Simulation summary

formula & space group & method & average distance d_avg from S to the 12 nearest atoms [angstrom] \\
\hline
orthorhombic Zr2O2TeS & #74 & HSE06+D3 & 3.118 \\